r²SCAN run on MgRu₂Ge (magnesium ruthenium germanide) (space group Cmcm, No. 63) finished: mean Bader charge (Mg) = 1.59 e, mean Bader charge (Ru) = -0.84 e, mean Bader charge (Ge) = 0.09 e
r2SCAN+rVV10 run on Tl₃PaBr₇ (thallium protactinium bromide) (space group Cm, No. 8) finished: volume = 35.3 Å³/atom
r²SCAN run on Na₂PbO₂ (sodium lead oxide) (space group Pbcn, No. 60) finished: computed least direct gap slope with log volume = -0.06 eV, hydrostatic bulk modulus = 31.2 GPa
r²SCAN run on HfZn2Al (space group P4/mmm) finished: field gradient Vzz (Hf) = -0.94 ×10²¹ V/m², field gradient's asymmetry (Hf) = 0.00, quadrupole coupling size (Hf) = 76.9 MHz, highest NQR line (Hf) = 16.5 MHz, field gradient Vzz (Zn) = 4.88 ×10²¹ V/m², field gradient's asymmetry (Zn) = 0.28
r2SCAN+rVV10 run on Ag(PF6)2 (space group P-1) finished: mean electron mass = 31.00 m_e
r²SCAN run on intermetallic Ba₃Pt₇Sn₂ (space group R3̄m, No. 166) finished: mean Bader charge (Ba) = 1.28 e, mean Bader charge (Pt) = -0.75 e, mean Bader charge (Sn) = 0.72 e
r²SCAN run on intermetallic MgAgSn₂ (space group P4/mmm, No. 123) finished: plasma frequency = 7.81 eV, rms Fermi velocity = 12.4 ×10⁵ m/s, resistivity times mean free path = 10.7 ×10⁻¹⁶ Ω m², lowest plasma frequency = 7.46 eV, highest plasma frequency = 7.98 eV, resistivity times mean free path along best axis = 10.4 ×10⁻¹⁶ Ω m²
r2SCAN+rVV10 run on Na₂PbPuSe₄ (sodium lead plutonium selenide) (space group P2/m, No. 10) finished: volume = 26.6 Å³/atom
r²SCAN run on intermetallic Ba₂AuGa₅ (space group Cmcm, No. 63) finished: absorption of a small sphere in water (400 to 700 nm) = 14 μm²/μm³, absorption of a small sphere in water (700 to 1350 nm) = 4.9 μm²/μm³
r2SCAN+U run on SrNi₄O₈ (strontium nickel oxide) (space group R3̄m, No. 166) finished: elastic constant (C11) = 260 GPa, elastic constant (C12) = 73.6 GPa, elastic constant (C13) = 40.4 GPa, elastic constant (C33) = 141 GPa, elastic constant (C44) = 25.3 GPa, elastic constant (C14) = -6.2 GPa
r²SCAN run on BaCoZn3 (space group Pm-3m) finished: energy of formation = -0.06 eV/atom
r²SCAN run on intermetallic TaW (space group Imma, No. 74) finished: nearest neighbours (W–W) = 2.73 Å, nearest neighbours (Ta–W) = 2.78 Å
r2SCAN+U run on B4 O8 U1 (space group C2/c, No. 15) finished: electrons per atom (filled shells, U 6d) = 1.3, band centre from the valence band top (filled shells, U 6d) = -4.89 eV, electrons per atom (filled shells, U 5f) = 2.6, band centre from the valence band top (filled shells, U 5f) = -1.20 eV, electrons per atom (filled shells, B 2p) = 1.1, band centre from the valence band top (filled shells, B 2p) = -7.52 eV
r²SCAN run on intermetallic VW₅Ir₆ (space group Immm, No. 71) finished: states at the Fermi level = 0.51 per eV per atom
r²SCAN run on Mg4RhPdSi2 (space group P-6m2) finished: volume = 16.9 Å³/atom
r²SCAN run on LiCo5Al6 (space group Cmmm) finished: wavelength (dip in reflectance) = 390 nm, reflectance (dip in reflectance) = 31 %
r2SCAN+rVV10 run on Cl2 Cs1 O3 Se1 Y1 (space group P2₁/c, No. 14) finished: field gradient Vzz (Cs) = -6.69 ×10²¹ V/m², field gradient's asymmetry (Cs) = 0.94, quadrupole coupling size (Cs) = 0.555 MHz, highest NQR line (Cs) = 0.108 MHz, field gradient Vzz (Y) = 5.04 ×10²¹ V/m², field gradient's asymmetry (Y) = 0.87
r2SCAN+U+rVV10 run on RbLiMoCl₆ (rubidium lithium molybdenum chloride) (space group C2, No. 5) finished: net moment = 0.22 μB/atom
r2SCAN+U run on Mn₂Sn₃O₈ (manganese tin oxide) (space group C2/m, No. 12) finished: mean electron mass = 0.31 m_e
r²SCAN run on SrCo4B4 (space group P42/n) finished: computed band gap = 0.00 eV
r²SCAN run on intermetallic Mg₃Pt₃Zn₂ (space group Immm, No. 71) finished: elastic constant (C11) = 162 GPa, elastic constant (C12) = 105 GPa, elastic constant (C13) = 113 GPa, elastic constant (C22) = 181 GPa, elastic constant (C23) = 90.5 GPa, elastic constant (C33) = 180 GPa
r²SCAN run on intermetallic SrMg₂Au₂Zn₂ (space group R3̄m, No. 166) finished: quadrupole coupling size (Mg) = 1.59 MHz, highest NQR line (Mg) = 0.477 MHz, field gradient Vzz (Zn) = 9.81 ×10²¹ V/m², field gradient's asymmetry (Zn) = 0.00, quadrupole coupling size (Zn) = 28.9 MHz, highest NQR line (Zn) = 8.68 MHz
r²SCAN run on intermetallic Ba₂Mg₄In₃Ga (space group P4̄m2, No. 115) finished: electrons per atom (filled shells, Ga 4s) = 1.6, band centre from the Fermi level (filled shells, Ga 4s) = -5.59 eV, electrons per atom (filled shells, Ga 4p) = 2.8, band centre from the Fermi level (filled shells, Ga 4p) = -1.64 eV
HSE run on CsSmW₂O₈ (cesium samarium tungsten oxide) (space group P3̄m1, No. 164) (remark: 4f levels left out) finished: computed least direct gap = 6.25 eV, computed band gap with spin-orbit coupling = 6.05 eV, computed least direct gap with spin-orbit coupling = 6.11 eV